Simulation summary

formula & symmetry & system & theory & remark & result \\
\hline
Pd$_{8}$TaTi$_{5}$ & Pmmm & - & r2SCAN & - & magnetic moment 0.00 μB/atom \\
Ni$_{2}$CoSi$_{6}$ & P-3m1 & - & r2SCAN & - & density 5.00 g/cm³; energy above competing phases -10 meV/atom; cohesive energy 5.08 eV/atom; states at Fermi level 0.12 per eV per atom \\
BaSr2BiI3 & P3121 & (20-21) surface & r2SCAN & - & surface energy 0.37 J/m2 \\
Fe$_{3}$Mn$_{3}$Nb$_{2}$Zr$_{2}$Si$_{2}$ & P-6m2 & - & r2SCAN & the magnetic order is undecided & largest atomic moment 2.54 μB; magnetisation 0.26 T; size of the spin polarisation at Fermi level 10 %; lead of parallel spins over the best other order -39 meV per magnetic atom \\
LiLuHf4Zr15O39 & P1 & (010) surface & r2SCAN & may be polar & surface energy 1.30 J/m2 \\
anorpiment (As$_{2}$S$_{3}$) & - & (001) face & r2SCAN+rVV10 & - & ionization potential 5.79 eV \\
Pt$_{2}$RhCr$_{2}$ & I4/mmm & - & r2SCAN & - & bulk modulus 207 GPa \\
Th$_{2}$GeSe & I4$_{1}$/amd & - & r2SCAN+rVV10 & - & magnetic moment 0.00 μB/atom \\
Hf6Sn3C4 & P-6m2 & - & PBEsol & - & volume 16.2 Å³/atom \\
TiCs$_{4}$O$_{4}$ & P4$_{2}$/nmc & - & r2SCAN & - & volume 24.2 Å³/atom \\
Ag$_{2}$Ba$_{3}$O$_{5}$ & Cmcm & - & r2SCAN & - & magnetic moment 0.00 μB/atom \\
AgRhMg$_{2}$Sb$_{2}$ & P2$_{1}$/m & - & r2SCAN+rVV10 & - & magnetic moment 0.00 μB/atom \\
Nb$_{6}$Li$_{3}$O$_{11}$ & P-3m1 & - & r2SCAN & - & formation energy -2.51 eV/atom \\
chalcopyrite FeCuS$_{2}$(103) & - & - & r2SCAN & - & surface energy 0.79 J/m2 \\
GaMo$_{2}$N(10-11) & P6$_{3}$/mmc & - & r2SCAN & perhaps lowered by a distortion & surface energy 1.44 J/m2 \\
GeSeS & I212121 & (100) surface & r2SCAN+rVV10 & - & ionization potential 6.07 eV \\
BaHfN2 & P4/nmm & - & PBEsol & - & density 8.15 g/cm³; energy above competing phases -98 meV/atom \\
V6CN & P-1 & - & r2SCAN & - & density 6.00 g/cm³; energy above competing phases 53 meV/atom; cohesive energy 5.64 eV/atom; states at Fermi level 0.57 per eV per atom \\
VTaC & P3m1 & - & r2SCAN & - & shear modulus 125 GPa; Young's modulus 322 GPa \\
Ba3Nb2VO9 & P-3m1 & - & HSE06 & - & calculated least direct gap 1.42 eV; calculated band gap with spin-orbit coupling 1.23 eV \\
Bi$_{2}$AgO$_{4}$ & P4/ncc & - & r2SCAN & - & bulk modulus 43 GPa \\
Be$_{6}$Ni$_{5}$(011) & Immm & no spin & r2SCAN & - & work function 4.40 eV \\
BiTb$_{3}$O$_{6}$ & Ia-3 & - & PBEsol & - & energy to lift an f electron into the empty bands, in the Hubbard-I limit 3.8 eV \\
ThBaSiO$_{5}$(100) & P2$_{1}$/c & - & r2SCAN & - & surface energy 0.64 J/m2 \\